Calculations on La3NiInS7 (P63) (at 300 K) with r2SCAN yield a 50% thermal conductivity accumulation frequency of 31 cm^-1 and a 90% thermal conductivity accumulation frequency of 77 cm^-1.
Calculations on K4Cu2SbAs (Amm2) (at a temperature of 300 K) with r²SCAN+rVV10 yield a 50% thermal conductivity accumulation frequency of 32 cm^-1 and a 90% thermal conductivity accumulation frequency of 81 cm^-1.
With r2SCAN, we obtain for CdSiAsP (I212121) (at a temperature of 600 K) a 50% thermal conductivity accumulation frequency of 32 cm^-1 and a 90% thermal conductivity accumulation frequency of 79 cm^-1.
With r2SCAN, we obtain for delafossite AgRhO2 (R-3m) (at a temperature of 600 K) a 50% thermal conductivity accumulation frequency of 142 cm^-1 and a 90% thermal conductivity accumulation frequency of 253 cm^-1.
Calculations on TiNiSi-type MnCoGe (at a temperature of 600 K) with r2SCAN yield a 50% thermal conductivity accumulation frequency of 67 cm^-1 and a 90% thermal conductivity accumulation frequency of 196 cm^-1.
Calculations on GaVO3 (Cmcm) (at a temperature of 600 K) with r²SCAN+U yield a 50% thermal conductivity accumulation frequency of 111 cm^-1 and a 90% thermal conductivity accumulation frequency of 280 cm^-1.
Calculations on Hf2N2S (P-3m1) (at 600 K) with r2SCAN yield a 50% thermal conductivity accumulation frequency of 85 cm^-1 and a 90% thermal conductivity accumulation frequency of 217 cm^-1.
With r2SCAN, we obtain for Y3RuO7 (C2221) (at 300 K) a 50% thermal conductivity accumulation frequency of 54 cm^-1 and a 90% thermal conductivity accumulation frequency of 316 cm^-1.
Calculations on InGaO2 (R-3m) (at a temperature of 300 K) with r2SCAN yield a 50% thermal conductivity accumulation frequency of 88 cm^-1 and a 90% thermal conductivity accumulation frequency of 230 cm^-1.
With r2SCAN, we obtain for spinel ZnIn2O4 (Fd-3m) (at 300 K) a 50% thermal conductivity accumulation frequency of 53 cm^-1 and a 90% thermal conductivity accumulation frequency of 133 cm^-1.
Calculations on Mg2ZnO3 (Cc) (at a temperature of 300 K) with r2SCAN yield a 50% thermal conductivity accumulation frequency of 79 cm^-1 and a 90% thermal conductivity accumulation frequency of 222 cm^-1.
With r2SCAN, we obtain for kesterite-type copper zinc silicon selenide (at a temperature of 300 K) a 50% thermal conductivity accumulation frequency of 30 cm^-1 and a 90% thermal conductivity accumulation frequency of 63 cm^-1.
With r2SCAN, we obtain for Sr3BCNCl2 (Pnma) (at a temperature of 300 K) a 50% thermal conductivity accumulation frequency of 60 cm^-1 and a 90% thermal conductivity accumulation frequency of 176 cm^-1.
Calculations on Cr2VMoO6 (R3) (at 300 K) with r²SCAN+U yield a 50% thermal conductivity accumulation frequency of 87 cm^-1 and a 90% thermal conductivity accumulation frequency of 232 cm^-1.
With r²SCAN+rVV10, we obtain for HgZnSe2 (Pna21) (at 300 K) a 50% thermal conductivity accumulation frequency of 24 cm^-1 and a 90% thermal conductivity accumulation frequency of 96 cm^-1.
With r²SCAN+rVV10, we obtain for Ba2Ag2NpS5 (C2/m) (at a temperature of 300 K) a 50% thermal conductivity accumulation frequency of 32 cm^-1 and a 90% thermal conductivity accumulation frequency of 88 cm^-1.
Calculations on Ga4V2O9 (P-3c1) (at a temperature of 300 K) with r²SCAN+U yield a 50% thermal conductivity accumulation frequency of 82 cm^-1 and a 90% thermal conductivity accumulation frequency of 202 cm^-1.
Calculations on Bi2MgPdO6 (P21/c) (at a temperature of 600 K) with r2SCAN yield a 50% thermal conductivity accumulation frequency of 42 cm^-1 and a 90% thermal conductivity accumulation frequency of 193 cm^-1.
With r2SCAN, we obtain for LiLa4AuO8 (Cmmm) (at 300 K) a 50% thermal conductivity accumulation frequency of 67 cm^-1 and a 90% thermal conductivity accumulation frequency of 321 cm^-1.
With r²SCAN+rVV10, we obtain for InSe3 (P1) (at 300 K) a 50% thermal conductivity accumulation frequency of 26 cm^-1 and a 90% thermal conductivity accumulation frequency of 73 cm^-1.
Calculations on L10 iron platinum (at a temperature of 600 K) with r2SCAN yield a 50% thermal conductivity accumulation frequency of 64 cm^-1 and a 90% thermal conductivity accumulation frequency of 145 cm^-1.
Calculations on Li4Sr3Ge2N6 (C2/m) (at a temperature of 600 K) with r2SCAN yield a 50% thermal conductivity accumulation frequency of 72 cm^-1 and a 90% thermal conductivity accumulation frequency of 376 cm^-1.
Calculations on Y3WO6(BO3) (P63) (at a temperature of 600 K) with r2SCAN yield a 50% thermal conductivity accumulation frequency of 55 cm^-1 and a 90% thermal conductivity accumulation frequency of 298 cm^-1.
With r2SCAN, we obtain for Dy3GaO6 (Cmc21) (at a temperature of 300 K) a 50% thermal conductivity accumulation frequency of 53 cm^-1 and a 90% thermal conductivity accumulation frequency of 138 cm^-1.